Simulation summary

r2SCAN+rVV10 gives 2-atom Ir cluster on the clean buckled-dimer Si(100)-p(2×2) surface (lowest form found, including any reaction with the surface) (remark: may include a change of the surface itself; an atom lies within the surface; it reacts with the surface, and a lower structure may well be missing; the program warned about an electronic state) a minimum Ir–Ir distance within the cluster of 2.74 angstrom, a shortest adsorbate–Si(surface) distance of 2.28 angstrom, a net Hirshfeld spin moment of the cluster of 0.2 μ_B and a binding energy of the cluster to the surface, relative to the free cluster in the same frozen geometry (positive if bound) of 11.08 eV.